formula	case	functional	remark	¹³⁹La Fermi contact hyperfine coupling [MHz]	lanthanum-139 axial hyperfine parameter b (with A∥ = a + 2b) [MHz]
hexagonal La<sub>2</sub>O<sub>3</sub>	complex of Si on the La site and a H interstitial, charge +1, spin 1/2, about C1 symmetry, nucleus: La with 7 O at 2.32 to 2.86 Å, 3.79 Å from the atom with the most spin	r2SCAN on HSE06 geometries	hardly checked against measurements for such a metal; this charge is never the stable one; probably depends on the cell's size; the orbital term is left out, and may be large; the isotropic part lacks core polarization	80.2	4.36